DFT results

- ferroelectric LiTaO3 (R3c), Fe on Ta's site: r²SCAN with HSE06 band edges (remark: a further charge may be stable; the carriers may be the host's own; a charge may not be stable; this method missed its lab check) upper limit of the stable charge-state range 5 e
- rhombohedral TiZrPb$_2$O$_6$ (R3m), Fe interstitial defect: DD-RSH-CAM (remark: a lower state may be missing; a further charge may be stable; a charge may not be stable; this method missed its lab check) upper limit of the stable charge-state range 6 e
- cubic AlGa$_3$P$_4$ (P$\bar{4}$3m), Ta interstitial defect, ordered alloy: DD-RSH-CAM (remark: a lower state may be missing; a charge may not be stable; a further charge may be stable; this method missed its lab check) upper limit of the stable charge-state range 4 e
- HfSiO4 (I41/amd), C on Hf's site: HSE (remark: a further charge may be stable; the carriers may be the host's own; a charge may not be stable) upper limit of the stable charge-state range 4 e
- α-As$_2$Te$_3$, Ni interstitial defect: HSE (remark: a lower state may be missing; a further charge may be stable; this method missed its lab check) upper limit of the stable charge-state range 1 e, lowest thermodynamically stable charge state 0.00 e
- tetragonal AlGaSb$_2$ (P$\bar{4}$m2), H substitutional on Sb, ordered alloy: DD-RSH-CAM (remark: a charge may not be stable) upper limit of the stable charge-state range 2 e
- cubic Zn$_3$MgSe$_4$ (P$\bar{4}$3m), Mo interstitial defect, ordered alloy: DD-RSH-CAM (remark: a lower state may be missing; this method missed its lab check) upper limit of the stable charge-state range 3 e, lowest thermodynamically stable charge state 0.00 e
- tetragonal Al$_2$SbAs (P$\bar{4}$m2), Zr substitutional on Al, ordered alloy: r²SCAN+rVV10 with HSE06 band edges (remark: a further charge may be stable; this method missed its lab check) upper limit of the stable charge-state range 1 e, lowest thermodynamically stable charge state 0.00 e
- monoclinic BiSbTe$_3$ (P2/m), P substitutional on Te, ordered alloy, site 2n, 1 × Sb + 2 × Bi at ⟨d⟩ = 3.04 Å: DD-RSH-CAM (remark: this method missed its lab check) upper limit of the stable charge-state range 0.00 e, lowest thermodynamically stable charge state -1 e
- cubic TiSrO$_3$ (Pm$\bar{3}$m), Br substitutional on O: DD-RSH-CAM (remark: a further charge may be stable; this method missed its lab check) upper limit of the stable charge-state range 1 e, lowest thermodynamically stable charge state 0.00 e
- cubic AlGa$_7$As$_8$ (F$\bar{4}$3m), W interstitial defect, ordered alloy: HSE (remark: a lower state may be missing; a further charge may be stable; this method missed its lab check) upper limit of the stable charge-state range 2 e, lowest thermodynamically stable charge state 0.00 e
- Dy2O3 (Ia-3), Cr on Dy's site, on the 8a site with 6 O neighbours at a mean 2.28 Å: DD-RSH-CAM (remark: a charge may not be stable; the carriers may be the host's own; this method missed its lab check) upper limit of the stable charge-state range 3 e
- triclinic Ge$_4$Se$_3$S (P$\bar{1}$), Si substitutional on S, ordered alloy: r²SCAN+rVV10 with HSE06 band edges (remark: a charge may not be stable; a further charge may be stable) upper limit of the stable charge-state range 2 e
- rhombohedral Bi$_2$Te$_3$, H substitutional on Te, at the 6c lattice site, which has 3 bismuth and 2 tellurium atoms as neighbours (mean distance 3.36 Å): r²SCAN+rVV10 with HSE06 band edges (remark: a charge may not be stable; this method missed its lab check) upper limit of the stable charge-state range 1 e, lowest thermodynamically stable charge state -3 e
- cubic BAs (F$\bar{4}$3m), Ag substitutional on B: HSE upper limit of the stable charge-state range 1 e, lowest thermodynamically stable charge state -2 e
- cubic Al$_3$InP$_4$ (P$\bar{4}$3m), Na substitutional on In, ordered alloy: HSE upper limit of the stable charge-state range 1 e, lowest thermodynamically stable charge state -2 e
- monoclinic Al$_7$ScN$_8$ (Cm), Cd substitutional on Al, alloy with ordered site occupancy, 2a crystallographic site with 4 adjacent nitrogen atoms, 1.91 Å away on average: HSE (remark: a further charge may be stable; not checked against measurements) upper limit of the stable charge-state range 0.00 e, lowest thermodynamically stable charge state -1 e
- zinc-blende CdTe, Rh substitutional on Cd: r²SCAN+rVV10 with HSE06 band edges (remark: a charge may not be stable) upper limit of the stable charge-state range 2 e
- Al$_2$MgO$_4$ spinel (Fd$\bar{3}$m), Mn interstitial defect: r²SCAN with HSE06 band edges (remark: a lower state may be missing) upper limit of the stable charge-state range 4 e, lowest thermodynamically stable charge state 0.00 e
- cubic Zn$_4$SeS$_3$ (P$\bar{4}$3m), Mo substitutional on Zn, ordered alloy: HSE upper limit of the stable charge-state range 2 e, lowest thermodynamically stable charge state -1 e
- HfZrO4 (P21), Cd on Hf's site, an ordered alloy: DD-RSH-CAM (remark: a further charge may be stable) upper limit of the stable charge-state range 0.00 e, lowest thermodynamically stable charge state -2 e
- luzonite-type AlGa$_3$As$_4$, Sb substitutional on Al, ordered alloy: HSE upper limit of the stable charge-state range 2 e, lowest thermodynamically stable charge state 0.00 e
- h-BN (P63/mmc), interstitial Cu: DD-RSH-CAM (remark: a lower state may be missing; this method missed its lab check) upper limit of the stable charge-state range 2 e, lowest thermodynamically stable charge state -1 e
- triclinic Ge$_4$SeS$_3$ (P$\bar{1}$), As substitutional on Ge, ordered alloy, host site 2i (neighbors: 2 × S, 1 × Se, ⟨d⟩ = 2.47 Å): HSE (remark: this method missed its lab check) upper limit of the stable charge-state range 1 e, lowest thermodynamically stable charge state -1 e
- Mg3CdTe4 (P-43m), Cr on Cd's site, an ordered alloy: DD-RSH-CAM (remark: a charge may not be stable; this method missed its lab check) upper limit of the stable charge-state range 1 e
- rhombohedral LaAlO3 (R-3c), Sr on La's site: r²SCAN with HSE06 band edges (remark: a further charge may be stable; this method missed its lab check) upper limit of the stable charge-state range 0.00 e, lowest thermodynamically stable charge state -1 e
- cubic Al$_8$SbAs$_7$ (F$\bar{4}$3m), Pd substitutional on Al, ordered alloy, 16e, local environment 3As+1Sb, average bond 2.49 Å: r²SCAN with HSE06 band edges upper limit of the stable charge-state range 1 e
- GaAl3P4 (P-43m), B on P's site, an ordered alloy: HSE upper limit of the stable charge-state range 0.00 e, lowest thermodynamically stable charge state -2 e
- InAlP2 (P-4m2), Ta on Al's site: HSE upper limit of the stable charge-state range 2 e
- orthorhombic ZrPbO$_3$, Zn substitutional on Pb, Wyckoff site 4g, coordinated by 4 O atoms, average bond length 2.50 Å: HSE upper limit of the stable charge-state range 2 e, lowest thermodynamically stable charge state -2 e
- rock-salt PbSe (Fm$\bar{3}$m), Er substitutional on Pb: r²SCAN+rVV10 with HSE06 band edges (remark: a further charge may be stable; this method missed its lab check) upper limit of the stable charge-state range 1 e, lowest thermodynamically stable charge state 0.00 e
- zinc-blende GeSi (F-43m), Cu on Ge's site: DD-RSH-CAM (remark: a charge may not be stable; this method missed its lab check) upper limit of the stable charge-state range 1 e